Calculated properties

Task: estimate the r²SCAN result for a free-standing 3.07 nm thick (100) film of CoSi (space group P213) (56 atomic layers, both faces Co/Si-terminated and cut 1.32 Å above the next Co/Si layer, 300 K, current along the less conductive in-plane <100> axis, by projection on atomic spheres) (remark: magnetic here, unlike the bulk, perhaps spuriously; functionals differ widely on its moments).
Answer: fraction of the ballistic conductance carried by layer 25 from the top (Si) 0.1 %, fraction of the ballistic conductance carried by layer 26 from the top (Co) 1.6 %, fraction of the ballistic conductance carried by layer 27 from the top (Co) 1.5 %, fraction of the ballistic conductance carried by layer 28 from the top (Si) 0.1 %, fraction of the ballistic conductance carried by layer 29 from the top (Si) 0.1 % and fraction of the ballistic conductance carried by layer 30 from the top (Co) 1.5 %

Q: What does r²SCAN give for a free-standing 1.28 nm thick (001) film of RhSi (space group Pnma) (16 atomic layers, both faces Si-terminated and cut 0.93 Å above the next Rh layer, 300 K, current along [010], by projection on atomic spheres)?
A: The fraction of the ballistic conductance carried by layer 7 from the top (Rh) is 10.3 % and the fraction of the ballistic conductance carried by layer 8 from the top (Si) is 1.2 %.

Task: estimate the r²SCAN result for an unsupported (0001) film with a thickness of 1.04 nm, made of Pt2Al3 (space group P-3m1) (10 atomic layers, both faces Al-terminated and cut 0.97 Å above the next Pt layer, 300 K, current along [11-20], by projection on atomic spheres).
Answer: fraction of the ballistic conductance carried by layer 1 from the top (Al) 4.0 %, fraction of the ballistic conductance carried by layer 2 from the top (Pt) 20.3 %, fraction of the ballistic conductance carried by layer 3 from the top (Al) 3.8 %, fraction of the ballistic conductance carried by layer 4 from the top (Pt) 19.4 % and fraction of the ballistic conductance carried by layer 5 from the top (Al) 2.5 %

Q: What does r²SCAN give for a freestanding nanowire (growth direction [10-10], diameter 0.78 nm) of Ti (space group P63/mmc) (14 atoms per repeat, 300 K, current along the wire, by projection on atomic spheres) (remark: partly reconstructed from the ideal cut; a lower magnetic state may have been missed; magnetic here, unlike the bulk, perhaps spuriously; functionals differ widely on its moments)?
A: The proportion of the total ballistic conductance G_bal on atoms with reduced coordination is 96.0 %.

Q: What does r²SCAN give for a free-standing 1.05 nm thick (11-20) film of Pd2Al3 (space group P-3m1) (5 atomic layers, 300 K, current along [0001], by projection on atomic spheres)?
A: The relative contribution of atomic layer 1 from the top (aluminum and palladium) to the ballistic conductance is 22.6 %, the relative contribution of atomic layer 2 from the top (aluminum and palladium) to the ballistic conductance is 19.1 % and the relative contribution of atomic layer 3 from the top (aluminum and palladium) to the ballistic conductance is 16.7 %.

Task: estimate the r²SCAN result for an unsupported (111) film with a thickness of 3.08 nm, made of Rh (space group Fm-3m) (14 atomic layers, with 8 O atoms/nm² adsorbed in an ordered layer on the top face, 300 K, current along [10-1], by projection on atomic spheres).
Answer: relative contribution of adsorbed oxygen to the ballistic conductance 0.4 %, fraction of the ballistic conductance carried by layer 1 from the top 6.4 %, fraction of the ballistic conductance carried by layer 2 from the top 7.3 %, fraction of the ballistic conductance carried by layer 3 from the top 6.9 %, fraction of the ballistic conductance carried by layer 4 from the top 6.9 % and fraction of the ballistic conductance carried by layer 5 from the top 7.1 %

Task: estimate the r²SCAN result for an unsupported (110) film with a thickness of 4.09 nm, made of WSi2 (space group I4/mmm) (18 atomic layers, 300 K, current along [1-1-1], by projection on atomic spheres).
Answer: relative contribution of atomic layer 7 from the top (tungsten and silicon) to the ballistic conductance 3.2 %, relative contribution of atomic layer 8 from the top (tungsten and silicon) to the ballistic conductance 3.4 %, relative contribution of atomic layer 9 from the top (tungsten and silicon) to the ballistic conductance 3.6 %, relative contribution of atomic layer 10 from the top (tungsten and silicon) to the ballistic conductance 3.6 %, relative contribution of atomic layer 11 from the top (tungsten and silicon) to the ballistic conductance 3.4 % and relative contribution of atomic layer 12 from the top (tungsten and silicon) to the ballistic conductance 3.2 %

Q: What does r²SCAN give for a free-standing 1.87 nm thick (110) film of OsSi (space group Pm-3m) (9 atomic layers, 300 K, current along [001], by projection on atomic spheres)?
A: The relative contribution of atomic layer 1 from the top (osmium and silicon) to the ballistic conductance is 21.4 %, the relative contribution of atomic layer 2 from the top (osmium and silicon) to the ballistic conductance is 9.6 %, the relative contribution of atomic layer 3 from the top (osmium and silicon) to the ballistic conductance is 8.5 %, the relative contribution of atomic layer 4 from the top (osmium and silicon) to the ballistic conductance is 7.2 % and the relative contribution of atomic layer 5 from the top (osmium and silicon) to the ballistic conductance is 6.6 %.

Task: estimate the r²SCAN result for a free-standing 0.65 nm thick (11-20) film of MoP (space group P-6m2) (4 atomic layers, with 5.6 F atoms/nm² adsorbed in an ordered layer on the top face, 300 K, current along [0001], by projection on atomic spheres) (remark: very sensitive to the Fermi level).
Answer: relative contribution of adsorbed fluorine to the ballistic conductance 3.4 %, relative contribution of atomic layer 1 from the top (molybdenum and phosphorus) to the ballistic conductance 35.9 %, relative contribution of atomic layer 2 from the top (molybdenum and phosphorus) to the ballistic conductance 18.4 %, relative contribution of atomic layer 3 from the top (molybdenum and phosphorus) to the ballistic conductance 16.2 % and relative contribution of atomic layer 4 from the top (molybdenum and phosphorus) to the ballistic conductance 26.2 %

Q: What does r²SCAN give for an unsupported (10-10) film with a thickness of 0.79 nm, made of NbSi2 (space group P6222) (11 atomic layers, both faces Si-terminated and cut 0.66 Å above the next Si layer, 300 K, current along [1-210], by projection on atomic spheres)?
A: The fraction of the ballistic conductance carried by layer 7 from the top (Si) is 2.0 %, the fraction of the ballistic conductance carried by layer 8 from the top (Si) is 2.8 %, the fraction of the ballistic conductance carried by layer 9 from the top (Nb) is 27.7 %, the fraction of the ballistic conductance carried by layer 10 from the top (Si) is 2.2 % and the fraction of the ballistic conductance carried by layer 11 from the top (Si) is 10.4 %.

Q: What does r²SCAN give for an unsupported (01-11) film with a thickness of 1.87 nm, made of Ta2N (space group P-3m1) (24 atomic layers, both faces Ta-terminated and cut 0.18 Å above the next N layer, 300 K, current along [2-1-10], by projection on atomic spheres)?
A: The fraction of the ballistic conductance carried by layer 1 from the top (Ta) is 6.7 %, the fraction of the ballistic conductance carried by layer 2 from the top (N) is 0.7 %, the fraction of the ballistic conductance carried by layer 3 from the top (Ta) is 4.5 %, the fraction of the ballistic conductance carried by layer 4 from the top (Ta) is 7.3 %, the fraction of the ballistic conductance carried by layer 5 from the top (N) is 0.8 % and the fraction of the ballistic conductance carried by layer 6 from the top (Ta) is 5.5 %.

Task: estimate the GGA-PBEsol result for a freestanding nanowire (growth direction [110], diameter 1.91 nm) of CoAl (space group Pm-3m) (102 atoms per repeat, as Al51Co51, 300 K, current along the wire, by projection on atomic spheres) (remark: the k-mesh may miscount a channel).
Answer: proportion of the total ballistic conductance G_bal on atoms with reduced coordination 65.0 %

Q: What does r²SCAN give for an unsupported (10-11) film with a thickness of 1.07 nm, made of VSi2 (space group P6222) (23 atomic layers, both faces Si-terminated and cut 0.60 Å above the next Si layer, 300 K, current along [1-210], by projection on atomic spheres) (remark: magnetic here, unlike the bulk, perhaps spuriously; functionals differ widely on its moments)?
A: The fraction of the ballistic conductance carried by layer 19 from the top (V) is 9.9 %, the relative contribution of atomic layer 20 from the top (vanadium and silicon) to the ballistic conductance is 11.2 %, the fraction of the ballistic conductance carried by layer 21 from the top (Si) is 1.8 %, the fraction of the ballistic conductance carried by layer 22 from the top (Si) is 2.3 % and the fraction of the ballistic conductance carried by layer 23 from the top (Si) is 1.2 %.

Task: estimate the r²SCAN result for an unsupported (110) film with a thickness of 5.05 nm, made of RhAl (space group Pm-3m) (24 atomic layers, 300 K, current along [001], by projection on atomic spheres).
Answer: relative contribution of atomic layer 1 from the top (aluminum and rhodium) to the ballistic conductance 7.4 %, relative contribution of atomic layer 2 from the top (aluminum and rhodium) to the ballistic conductance 4.7 %, relative contribution of atomic layer 3 from the top (aluminum and rhodium) to the ballistic conductance 3.8 %, relative contribution of atomic layer 4 from the top (aluminum and rhodium) to the ballistic conductance 3.5 %, relative contribution of atomic layer 5 from the top (aluminum and rhodium) to the ballistic conductance 3.6 % and relative contribution of atomic layer 6 from the top (aluminum and rhodium) to the ballistic conductance 3.7 %

Task: estimate the r²SCAN result for a freestanding nanowire (growth direction [110], diameter 0.77 nm) of Ru2Al3 (space group I4/mmm) (15 atoms per repeat, as Al9Ru6, 300 K, current along the wire, by projection on atomic spheres).
Answer: proportion of the total ballistic conductance G_bal on atoms with reduced coordination 99.0 %

Q: What does r²SCAN give for an unsupported (100) film with a thickness of 1.68 nm, made of PdSi (space group Pnma) (24 atomic layers, both faces Si-terminated and cut 0.97 Å above the next Pd layer, 300 K, current along [010], by projection on atomic spheres)?
A: The fraction of the ballistic conductance carried by layer 1 from the top (Si) is 3.3 %, the fraction of the ballistic conductance carried by layer 2 from the top (Pd) is 7.9 %, the fraction of the ballistic conductance carried by layer 3 from the top (Pd) is 6.9 %, the fraction of the ballistic conductance carried by layer 4 from the top (Si) is 2.2 %, the fraction of the ballistic conductance carried by layer 5 from the top (Si) is 2.5 % and the fraction of the ballistic conductance carried by layer 6 from the top (Pd) is 5.2 %.

Task: estimate the r²SCAN result for an unsupported (10-10) film with a thickness of 3.05 nm, made of TaN (space group P-6m2) (24 atomic layers, unlike faces with the top one Ta-terminated, 300 K, current along [0001], by projection on atomic spheres).
Answer: fraction of the ballistic conductance carried by layer 7 from the top (Ta) 2.0 %, fraction of the ballistic conductance carried by layer 8 from the top (N) 0.3 %, fraction of the ballistic conductance carried by layer 9 from the top (Ta) 1.8 %, fraction of the ballistic conductance carried by layer 10 from the top (N) 0.2 %, fraction of the ballistic conductance carried by layer 11 from the top (Ta) 1.4 % and fraction of the ballistic conductance carried by layer 12 from the top (N) 0.2 %

Task: estimate the r²SCAN result for an unsupported (111) film with a thickness of 1.12 nm, made of RuAl (space group Pm-3m) (13 atomic layers, both faces Al-terminated, 300 K, current along [10-1], by projection on atomic spheres).
Answer: fraction of the ballistic conductance carried by layer 3 from the top (Al) 0.6 %

Q: What does r²SCAN give for an unsupported (112) film with a thickness of 1.13 nm, made of NbAs (space group I41md) (10 atomic layers, unlike faces with the top one Nb-terminated, with 3.2 O atoms/nm² adsorbed in an ordered layer on the top face, 300 K, current along [1-10], by projection on atomic spheres) (remark: magnetic here, unlike the bulk, perhaps spuriously; functionals differ widely on its moments; very sensitive to the Fermi level)?
A: The fraction of the ballistic conductance carried by layer 6 from the top (As) is 1.7 %, the fraction of the ballistic conductance carried by layer 7 from the top (Nb) is 13.7 %, the fraction of the ballistic conductance carried by layer 8 from the top (As) is 1.6 %, the fraction of the ballistic conductance carried by layer 9 from the top (Nb) is 26.5 % and the fraction of the ballistic conductance carried by layer 10 from the top (As) is 2.7 %.

Q: What does r²SCAN give for an unsupported (111) film with a thickness of 3.12 nm, made of AuAl2 (space group Fm-3m) (27 atomic layers, both faces Al-terminated and cut 0.87 Å above the next Au layer, 300 K, current along [10-1], by projection on atomic spheres)?
A: The fraction of the ballistic conductance carried by layer 1 from the top (Al) is 3.2 %, the fraction of the ballistic conductance carried by layer 2 from the top (Au) is 7.7 %, the fraction of the ballistic conductance carried by layer 3 from the top (Al) is 2.3 %, the fraction of the ballistic conductance carried by layer 4 from the top (Al) is 2.1 %, the fraction of the ballistic conductance carried by layer 5 from the top (Au) is 7.2 % and the fraction of the ballistic conductance carried by layer 6 from the top (Al) is 1.9 %.

Q: What does r²SCAN give for an unsupported (112) film with a thickness of 3.04 nm, made of TaP (space group I41md) (28 atomic layers, unlike faces with the top one Ta-terminated, 300 K, current along [1-10], by projection on atomic spheres) (remark: magnetic here, unlike the bulk, perhaps spuriously; functionals differ widely on its moments)?
A: The fraction of the ballistic conductance carried by layer 25 from the top (Ta) is 6.2 %, the fraction of the ballistic conductance carried by layer 26 from the top (P) is 0.8 %, the fraction of the ballistic conductance carried by layer 27 from the top (Ta) is 21.2 % and the fraction of the ballistic conductance carried by layer 28 from the top (P) is 1.9 %.

Task: estimate the r²SCAN result for a free-standing 1.28 nm thick (100) film of NiSi (space group Pnma) (20 atomic layers, both faces Si-terminated and cut 0.87 Å above the next Ni layer, with 5.4 O atoms/nm² adsorbed in an ordered layer on the top face, 300 K, current along [010], by projection on atomic spheres).
Answer: fraction of the ballistic conductance carried by layer 6 from the top (Ni) 5.8 %, fraction of the ballistic conductance carried by layer 7 from the top (Ni) 5.9 %, fraction of the ballistic conductance carried by layer 8 from the top (Si) 1.6 %, fraction of the ballistic conductance carried by layer 9 from the top (Si) 1.5 %, fraction of the ballistic conductance carried by layer 10 from the top (Ni) 6.8 % and fraction of the ballistic conductance carried by layer 11 from the top (Ni) 6.8 %

Task: estimate the r²SCAN result for an unsupported (010) film with a thickness of 1.24 nm, made of TiSi2 (space group Fddd) (with a the shortest axis and c the longest, 18 atomic layers, both faces Si-terminated and cut 0.72 Å above the next Ti layer, with 4.9 N atoms/nm² adsorbed in an ordered layer on the top face, 300 K, current along [100], by projection on atomic spheres) (remark: partly reconstructed from the ideal cut).
Answer: fraction of the ballistic conductance carried by layer 12 from the top (Si) 1.6 %, fraction of the ballistic conductance carried by layer 13 from the top (Si) 1.2 %, fraction of the ballistic conductance carried by layer 14 from the top (Ti) 13.3 %, fraction of the ballistic conductance carried by layer 15 from the top (Si) 1.6 %, fraction of the ballistic conductance carried by layer 16 from the top (Si) 1.9 % and fraction of the ballistic conductance carried by layer 17 from the top (Ti) 19.3 %

Q: What does r²SCAN give for a free-standing 1.08 nm thick (0001) film of Os (space group P63/mmc) (5 atomic layers, with 7.7 F atoms/nm² adsorbed in an ordered layer on the top face, 300 K, current along [11-20], by projection on atomic spheres)?
A: The relative contribution of adsorbed fluorine to the ballistic conductance is 1.9 %, the fraction of the ballistic conductance carried by layer 1 from the top is 23.7 %, the fraction of the ballistic conductance carried by layer 2 from the top is 14.9 %, the fraction of the ballistic conductance carried by layer 3 from the top is 17.1 %, the fraction of the ballistic conductance carried by layer 4 from the top is 17.9 % and the fraction of the ballistic conductance carried by layer 5 from the top is 24.5 %.